Calculated properties

amorphous InGaZnO4 of low density (4.75 g/cm³), O atom (bonded to 2 In and 1 Ga; 3.68 Å from the defect) at an O vacancy (charge +2; the missing O was bonded to 1 In and 2 Ga; nearest metals In at 2.0 Å, Ga at 2.7 Å, Ga at 3.0 Å, Ga at 3.2 Å and Ga at 3.7 Å)
functional: HSE06 on r2SCAN geometries
remark: such values missed their lab check; a learned potential made the glass; includes a lasting rearrangement of the glass
¹⁷O NMR quadrupolar coupling parameter C_Q: 3.94 MHz

amorphous mixed oxide of indium, gallium and zinc in the atomic proportions 2:1:1, O atom (bonded to 3 In at 2.07 to 2.12 Å), defect-free, melt-quenched sample 3
functional: HSE06 on r2SCAN geometries
remark: such values missed their lab check; a learned potential made the glass
¹⁷O NMR quadrupolar coupling parameter C_Q: 3.06 MHz

amorphous Ga2O3, O atom (neighbours Ga at 1.90 Å (which has 4 O), Ga at 2.00 Å (4 O), Ga at 2.12 Å (4 O), Ga at 2.14 Å (5 O); 2.28 Å from the defect) at an O vacancy (charge 0; the missing O was bonded to 3 Ga; nearest metals Ga at 1.5 Å, Ga at 1.7 Å, Ga at 2.0 Å, Ga at 2.8 Å and Ga at 3.1 Å)
functional: LAK on r2SCAN geometries
remark: such values missed their lab check; a learned potential made the glass
¹⁷O NMR quadrupolar coupling parameter C_Q: -3.60 MHz
ηQ: 0.23

amorphous mixed oxide of indium, gallium and zinc in the atomic proportions 3:1:2, O atom (bonded to 1 In, 1 Ga and 1 Zn; 3.19 Å from the defect) at an O vacancy (charge 0; the missing O was bonded to 3 In; nearest metals In at 1.3 Å, In at 1.9 Å, In at 2.6 Å, In at 3.6 Å and Zn at 3.8 Å)
functional: LAK on r2SCAN geometries
remark: such values missed their lab check; a learned potential made the glass
¹⁷O NMR quadrupolar coupling parameter C_Q: 3.69 MHz

amorphous mixed oxide of indium, gallium and zinc in the atomic proportions 3:1:1, O atom (bonded to 2 In and 2 Ga at 1.86 to 2.31 Å), defect-free, melt-quenched sample 4
functional: LAK on r2SCAN geometries
remark: such values missed their lab check; a learned potential made the glass
¹⁷O NMR quadrupolar coupling parameter C_Q: -2.29 MHz

amorphous mixed oxide of indium, gallium and zinc in the atomic proportions 2:1:2, O atom (bonded to 1 In and 2 Ga; 2.96 Å from the defect) at an O vacancy holding one H (charge -1; as H on metal; the missing O was bonded to 1 In, 1 Ga and 1 Zn; nearest metals Ga at 1.9 Å, Zn at 1.9 Å, In at 2.2 Å, In at 3.5 Å and Ga at 3.5 Å)
functional: DFT-r2SCAN
remark: such values missed their lab check; a learned potential made the glass; it may ionize in a larger cell; metals trap two of the electrons, and in HSE06 such forms are almost never as stable as charge +1
¹⁷O NMR quadrupolar coupling parameter C_Q: -3.38 MHz
ηQ: 0.51

amorphous mixed oxide of indium, gallium and zinc in the atomic proportions 1:1:2, O atom (bonded to 1 In, 1 Ga and 1 Zn; to 1 In, 1 Ga and 2 Zn without the defect; 2.88 Å from the defect) at an O vacancy holding one H (charge +1; as H on metal; the missing O was bonded to 1 In and 2 Zn; nearest metals Zn at 1.8 Å, In at 2.0 Å, Zn at 2.8 Å, Zn at 2.9 Å and Zn at 3.0 Å)
functional: LAK on r2SCAN geometries
remark: such values missed their lab check; a learned potential made the glass
¹⁷O NMR quadrupolar coupling parameter C_Q: 5.02 MHz

amorphous In-Ga-Zn oxide (In:Ga:Zn = 10:1:1), O atom (bonded to 4 In; to 3 In without the defect; 2.73 Å from the defect) at an O vacancy holding two H (charge 0; as two H on metals; the missing O was bonded to 3 In; nearest metals In at 1.7 Å, In at 2.3 Å, In at 2.3 Å, In at 3.1 Å and In at 3.6 Å)
functional: LAK on r2SCAN geometries
remark: such values missed their lab check; a learned potential made the glass
¹⁷O NMR quadrupolar coupling parameter C_Q: 1.64 MHz

amorphous mixed oxide of indium, gallium and zinc in the atomic proportions 4:1:1, O atom (bonded to 2 In and 1 Zn at 1.92 to 2.09 Å), defect-free, melt-quenched sample 2
functional: r2SCAN with semicore states
remark: such values missed their lab check; a learned potential made the glass
¹⁷O NMR quadrupolar coupling parameter C_Q: 4.24 MHz

amorphous indium-zinc oxide (1:1 In:Zn), O atom (bonded to 3 In and 1 Zn; 2.60 Å from the defect) at an O vacancy holding two H (charge +2; as one H on metal and a hydroxyl; the missing O was bonded to 4 In; nearest metals In at 1.9 Å, In at 2.2 Å, In at 2.3 Å, In at 2.3 Å and Zn at 3.5 Å)
functional: HSE06 on r2SCAN geometries
remark: such values missed their lab check; a learned potential made the glass; the sign means little, as η is near 1
¹⁷O NMR quadrupolar coupling parameter C_Q: 2.93 MHz

amorphous mixed oxide of indium, gallium and zinc in the atomic proportions 4:2:3, O atom (bonded to 1 In and 2 Zn; to 2 In and 2 Zn without the defect; 3.50 Å from the defect) at an O vacancy (charge 0; the missing O was bonded to 1 In, 1 Ga and 1 Zn; nearest metals In at 1.4 Å, Zn at 1.9 Å, Zn at 2.7 Å, Ga at 3.1 Å and In at 3.4 Å)
functional: LAK on r2SCAN geometries
remark: such values missed their lab check; a learned potential made the glass
¹⁷O NMR quadrupolar coupling parameter C_Q: 2.65 MHz

am-In2O3, O atom (bonded to 4 In at 2.16 to 2.30 Å), defect-free, melt-quenched sample 2
functional: LAK on r2SCAN geometries
remark: such values missed their lab check; a learned potential made the glass
¹⁷O NMR quadrupolar coupling parameter C_Q: -2.01 MHz

amorphous indium-gallium oxide (3:1 In:Ga), O atom (bonded to 2 In and 1 Ga at 1.90 to 2.09 Å), defect-free, melt-quenched sample 2
functional: LAK on r2SCAN geometries
remark: such values missed their lab check; a learned potential made the glass
¹⁷O NMR quadrupolar coupling parameter C_Q: 4.99 MHz